Simulation summary

Compound  Space group  System  Functional  Remark  Result
Hf4Au4InGa3  P-43m, cubic  under an applied pressure of 1 GPa  PET-OMAD-S (machine-learned potential)  without LO-TO splitting  highest zone-center phonon 198 cm-1
Ca2SrWO6  C2/m, monoclinic  -  HSE06  -  formation energy -2.75 eV/atom